Q: What does r2SCAN+rVV10 give for hydroxylated m-HfO₂(001) (7.6 bridging OH/nm²) after adsorption of 0.9 HF/nm² (1.05 nm² surface cell)?
A: The mean Bader charge per added fluorine atom bonded to 1 Hf is -0.78 e and the d(F-Hf), mean for added F bonded to 1 Hf is 1.998 angstrom.

Q: What does r2SCAN+rVV10 give for initially bare TiN(100), after adsorbing 8.4 Cl per nm² (0.71 nm² cell)?
A: The mean Bader charge per added chlorine atom bonded to 1 Ti is -0.50 e and the d(Cl-Ti), mean for added Cl bonded to 1 Ti is 2.210 angstrom.

Task: estimate the r2SCAN+rVV10 result for Si(110) with one H on every top Si atom after H→Cl exchange of 7.2 per nm² (1.25 nm² surface cell).
Answer: mean Bader charge per added chlorine atom bonded to 1 Si -0.75 e and d(Cl-Si), mean for added Cl bonded to 1 Si 2.063 angstrom

Task: estimate the r2SCAN+rVV10 result for HCl-adsorbed β-Si₃N₄(101̄0) (2.3 molecules/nm², initially bare) (1.32 nm² surface cell) (remark: a rebuilt layer, which a real surface needn't reach).
Answer: mean Bader charge per added hydrogen atom bonded to 1 N 0.44 e and d(H-N), mean for added H bonded to 1 N 1.016 angstrom

Q: What does r2SCAN+rVV10 give for initially bare (101̄0)-oriented AlN after a surface uptake of 6.5 × 10¹⁴ HCl/cm² (0.93 nm² surface cell)?
A: The mean Bader charge per added hydrogen atom bonded to 1 N is 0.42 e and the d(H-N), mean for added H bonded to 1 N is 1.028 angstrom.

Q: What does r2SCAN+rVV10 give for molybdenum (100) surface, bare before adsorption, with 5.1 × 10¹⁴ S atoms/cm² adsorbed (0.79 nm² surface cell) (remark: r2SCAN+rVV10's magnetism here may be an artefact)?
A: The mean Bader charge per added sulfur atom bonded to 5 Mo is -1.08 e and the d(S-Mo), mean for added S bonded to 5 Mo is 2.491 angstrom.

Task: estimate the r2SCAN+rVV10 result for a rearranged form of amorphous InGaZnO4 with OH, after adsorbing 5.2 HF per nm² (1.16 nm² cell) (remark: a rebuilt layer, which a real surface needn't reach; one patch of a glass that a learned potential made).
Answer: mean Bader charge per added hydrogen atom bonded to 1 O 0.64 e and d(H-O), mean for added H bonded to 1 O 1.003 angstrom

Task: estimate the r2SCAN+rVV10 result for a rearranged form of bare β-Ga2O3(010), after replacing 2.9 O per nm² by S (1.37 nm² surface cell).
Answer: mean Bader charge per added sulfur atom bonded to 2 Ga -0.87 e and d(S-Ga), mean for added S bonded to 2 Ga 2.220 angstrom